{"formula": "LuLiSTe", "sg": "P3m1, #156", "xc": "HISS", "bulk modulus K [GPa]": 44}
{"formula": "GaZn2LiS4", "sg": "I-42m, #121", "xc": "SevenNet-l3i5 (machine-learned potential)", "bulk modulus K [GPa]": 56}
{"formula": "PtNiCu2", "sg": "P4/mmm, #123", "xc": "DFT (PBEsol)", "bulk modulus K [GPa]": 213}
{"formula": "Al2GaInSb4", "sg": "C2/m, #12", "xc": "r2SCAN meta-GGA", "bulk modulus K [GPa]": 60}
{"formula": "BiAuBa2", "sg": "Fm-3m, #225", "xc": "r2SCAN meta-GGA", "bulk modulus K [GPa]": 33}
{"formula": "CaGe2AsP", "sg": "P2/m", "xc": "r2SCAN+rVV10", "bulk modulus K [GPa]": 58}
{"formula": "NbRuAs", "sg": "F-43m", "xc": "DFT (PBEsol)", "bulk modulus K [GPa]": 203}
{"formula": "GaCoZnSc", "sg": "F-43m, #216", "xc": "DFT (PBEsol)", "bulk modulus K [GPa]": 127}
{"formula": "Sn2CoI6", "sg": "C2/m, #12", "xc": "rVV10", "bulk modulus K [GPa]": 17}
{"formula": "BiSnAu", "sg": "F-43m, #216", "xc": "DFT (PBEsol)", "bulk modulus K [GPa]": 75}
{"formula": "Al5Ti3", "sg": "Fmm2, #42", "xc": "EAM (force field)", "remark": "doubtful: it relaxed to a cell whose proportions differ from the given one's by over 8%", "bulk modulus K [GPa]": 49}
{"formula": "AgTiSc", "sg": "P4/nmm, #129", "xc": "DFT (PBEsol)", "bulk modulus K [GPa]": 95}
{"formula": "ZnBaAsH", "sg": "P3m1, #156", "xc": "MACE-MPA-0+D3(BJ) (machine-learned potential)", "bulk modulus K [GPa]": 52}
{"formula": "NbSc2KO6", "sg": "R3, #146", "xc": "DFT (PBEsol)", "bulk modulus K [GPa]": 134}
{"formula": "Hg2CdMgTe4", "sg": "P-42m, #111", "xc": "vdW-DF3-opt2", "bulk modulus K [GPa]": 38}
{"formula": "HfMn2Pt9", "sg": "P-3m1", "xc": "DFT (PBEsol)", "bulk modulus K [GPa]": 249}
{"formula": "Si6GeSn5", "sg": "P3m1, #156", "xc": "PET-MAD-S 1.6 (machine-learned potential)", "bulk modulus K [GPa]": 61}
{"formula": "NbTaPbO6", "sg": "Cm, #8", "xc": "SevenNet-l3i5 (machine-learned potential)", "bulk modulus K [GPa]": 87}
{"formula": "AgYS2", "sg": "P-3m1, #164", "xc": "DFT-LDA", "bulk modulus K [GPa]": 84}
{"formula": "PbGa4", "sg": "I4/m, #87", "xc": "DFT (PBEsol)", "bulk modulus K [GPa]": 54}
{"formula": "Ni2AuSn2", "sg": "P3m1", "xc": "MACE-MPA-0 (machine-learned potential)", "bulk modulus K [GPa]": 116}
{"formula": "GaRh2Ta", "sg": "P4/mmm, #123", "xc": "PET-MAD-S 1.6 (machine-learned potential)", "bulk modulus K [GPa]": 206}
{"formula": "Ti2ZrN", "sg": "Cmmm, #65", "xc": "SevenNet-l3i5 (machine-learned potential)", "bulk modulus K [GPa]": 115}
{"formula": "ZnHgCd2SeS3", "sg": "Pmm2, #25", "xc": "MACE-MPA-0 (machine-learned potential)", "bulk modulus K [GPa]": 51}